DFT results

Si3N4 with an overlayer of SiO2 (model 2), model's 8 Si atoms bonded to two N and two O in the amorphous Si3N4 in a stack by PBEsol on HSE06 geometries (remark: atoms' shifts narrowly missed their lab check; one small model of the interface; the frozen core made Si's shifts 12% too large in test molecules) → average Si 2p binding-energy shift in the initial-state approximation, referenced to the mean of the silicon atoms inside the amorphous Si3N4 0.34 eV, lowest initial-state Si 2p BE shift with respect to the average line position inside the a-Si3N4 0.06 eV, upper end of the range of initial-state Si 2p binding-energy shifts from the average line inside the a-Si3N4 0.58 eV
alpha-Al2O3, carbon–nitrogen complex (C_O–N_O), charge 0, spin 1/2, about C1 symmetry, nucleus: O with 3 Al at 1.79 to 1.86 Å, 2.56 Å from the atom with the most spin by DD-PBE0 on HSE06 geometries → isotropic hyperfine interaction with the oxygen-17 nucleus -15.2 MHz, ¹⁷O dipolar hyperfine coupling T (A∥ = a_iso + 2T) -6.78 MHz, ¹⁷O quadrupolar coupling constant C_Q 1.97 MHz, net unpaired spin inside the atomic Voronoi polyhedron 0.042 electrons
perovskite RbTaO3, stress-free, space group Pm-3m, pseudocubic axes a ≤ b ≤ c by DFT-LDA (remark: this method missed its lab check) → cell parameter a 3.996 Å, lattice constant b 3.996 Å, c-axis length 3.996 Å, volume per f.u. 63.80 Å^3
clean NiSi(010) surface (indexed in Pnma with b as the shortest axis), F atom (bonded to Si of the surface) of reacted BF3 (split into BF2 (on Si) and F (on Si)), coverage 0.89 × 10¹⁴ cm⁻² by r²SCAN ΔSCF on r²SCAN+rVV10 geometries (remark: not checked against measurements; the thin slab distorts; the surface is metastable, as it has a lower form; other products may be lower) → F 1s XPS chemical shift referenced to F bonded to B in the free BF3 molecule after addition of the adsorbate-free surface's work function -5.06 eV, F 1s BE shift, initial-state part (adsorbate-free surface WF added, reference: F bonded to B in gas-phase BF3) -1.22 eV, final-state contribution to the F 1s core-level shift relative to F bonded to B in gas-phase BF3, with the work function of the adsorbate-free surface added -3.84 eV
CH2NH* fragmentation step giving CH2* + NH* on an Ru(0001) slab by harmonic transition-state theory on r²SCAN+rVV10//rev-vdW-DF2 (remark: the same calculation in rev-vdW-DF2 missed its lab check on barriers) → 200 °C forward rate constant, log10(k/s⁻¹) 3.1, 300 °C forward rate constant, log10(k/s⁻¹) 4.9, 400 °C forward rate constant, log10(k/s⁻¹) 6.2, log10 k_b (s⁻¹ per site, unit coverages) at 300 °C -5.4, reactive sticking coefficient at 300 °C (log10) 0.0
a-HfO2 with an OH site density of 6.7 sites/nm², reaction HfCp2Cl2 → Hf(C5H5)2Cl* + Cl* (HfCp2Cl2 = dichlorobis(cyclopentadienyl)hafnium), 1.19 nm² surface unit cell, gas-phase pressure of 10 Pa by transition-state theory on optB88-vdW//r²SCAN+rVV10 (remark: r2SCAN+rVV10 missed its lab check on sticking probabilities; a lower path may exist; one patch of a glass that a learned potential made; the product can fall back, so it assumes a further step that takes 1 s) → log10 of the net rate per site in s⁻¹ at 150 °C, ignoring competing reactions -2.4, log10 of the net rate per site in s⁻¹ at 250 °C, ignoring competing reactions -2.5, log10 of the net rate per site in s⁻¹ at 350 °C, ignoring competing reactions -4.3, log10 of the net rate per site in s⁻¹ at 450 °C, ignoring competing reactions -5.7
dissociative ionization of gaseous CrO2Cl into CrO2 + Cl⁺ + 2 e⁻ by electron impact by CCSD(T)//ωB97X-D3(BJ) (remark: not checked against measurements; some of this molecule's thresholds have a large triples correction; spin-contaminated) → reaction threshold energy from thermochemistry at 0 K 16.59 eV
Si-I, germanium–copper complex (Ge_Si–Cu_i), charge +1, atom: Ge with 4 Si at 2.39 to 2.44 Å and 1 Cu at 2.78 Å, part of the defect by HSE06 ΔSCF on r²SCAN geometries (remark: such values missed their lab check; one k-point can split like atoms by about 0.3 eV) → Ge 2p binding energy minus that of germanium substituting for silicon in charge state 0 0.43 eV
amorphous SiO2 with 4.1 OH per nm², etch step (*O)Si(OH)3 + H3PO4(g) → *OH + Si(OH)3(OPO(OH)2)(g) (H3PO4 breaking the last Si-O back bond; once the site has reacted with 2 H2O), at the Si that starts bonded to O at 1.61, O at 1.61, O at 1.63 and O at 1.65 Å, whose 1.63 Å bond breaks, 1.45 nm² cell by r²SCAN+rVV10 (remark: one patch of a glass that a learned potential made; one site of one small amorphous model; the surface is metastable, as it has a lower form) → E_HOMO − E_vac of the slab (after the step, any gaseous product desorbed) -8.00 eV, E_LUMO of the reacted slab (E_vac = 0, any gas product removed) -1.55 eV, shift in the out-of-plane dipole per cell relative to the pre-step surface (positive toward vacuum, after reaction and loss of any volatile product) 0.15 e Å
GaN in P63mc, ordered alloy with Cd on 1 of 8 Ga sites, wurtzite structure, neutral Ga7CdN8 cell of symmetry P3m1, in shear on (10-10) along [-12-10], other stresses relaxed by r2SCAN meta-GGA (remark: run without spin, though a magnetic state lies lower at the highest stress) → elastic strain energy per atom at a shear strain of 1.4% 0.6 meV/atom, elastic strain energy per atom at a shear strain of 3.5% 3.6 meV/atom, elastic strain energy per atom at a shear strain of 7% 14.3 meV/atom, elastic strain energy per atom at a shear strain of 10.5% 32.0 meV/atom, elastic strain energy per atom at a shear strain of 14% 56.7 meV/atom, elastic strain energy per atom at a shear strain of 17.5% 87.9 meV/atom
wet-chemical oxidation of the Si-Ge bond in native-oxide-capped SiGe (Si(OSiH3)2(GeH3)-GeH3 cluster) by aqueous PAA (peracetic acid), 1 M etchant, +3 explicit H2O, multi-step oxidation by ωB97M-V/SMD//B3LYP-D4 (remark: this method missed its lab check; in ωB97M-V/SMD it lies below a neighboring minimum, so is no barrier from that side) → ΔG at 25 °C from the separated reactants to the first transition state (Si–O bond formation with hydrogen transfer) 60.7 kJ/mol
SOCl2 adsorbed on Si0.5Ge0.5(100)-(2×1), with one H on each dimer atom, coverage 0.82 per nm², reacted: split into SOCl (on Si) and Cl (on Ge), 1 S-Cl bond opened by ωB97M-V//r²SCAN+rVV10 (remark: not checked against measurements; one random arrangement of the alloy; other products may be lower) → reactive adsorption energy E_ads vs. gas-phase adsorbate (more negative = stronger binding) -2.15 eV
oxygen interstitial (O_i) in amorphous In-Zn oxide with In:Zn = 2:1, at a site where it rests at charge 0 as a peroxide ion, with O bonded to Zn at 2.02 Å, In at 2.31 Å, and O bonded to In at 2.12 Å, Zn at 2.15 Å, Zn at 2.16 Å by DD-PBE0 (remark: a learned potential made the glass; not checked against measurements, and a related check on crystals missed; one site in one model) → trap depth E_c − E_t (0/2-) 0.77 eV, trap level E_t − E_v (0/2-) 1.71 eV
hydroxylated bixbyite In2O3(111), with 3.4 bridging OH per nm², band of the Mo-Cl stretch of Cl bonded to Mo (mixed with the skeletal bend at Mo bonded to Cl and three O; one mode per cell) at the reacting site after the step O-H* + MoO2Cl2 → O-MoO2Cl* + HCl, 1.8 nm² cell by DFT (PBEsol) (remark: such values missed their lab check in r2SCAN+rVV10; noisy force constants; the product may have lower forms) → harmonic vibrational frequency 448 1/cm
amorphous indium gallium oxide with an atomic In:Ga ratio of 3:1, Ga atom (bonded to 5 O at 1.84 to 2.13 Å), defect-free quenched configuration #2 by HSE06 on r²SCAN geometries (remark: such values missed their lab check; a learned potential made the glass) → C_Q(⁷¹Ga) -15.1 MHz
La,Ce-codoped polar orthorhombic (Pca2_1) HfO2 with La on 6.25% and Ce on 3.12% of the cation sites and compensating vacancies on 1.56% of the O sites, σ = 0, Hf29La2CeO63 SQS (one configuration), homogeneous P reversal through Pbcm, O anions traversing the metal planes by r²SCAN+rVV10 → average relative displacement of anions and cations on polarization reversal 0.728 Å, anion effective charge Z_eff averaged over its displacement -2.04 e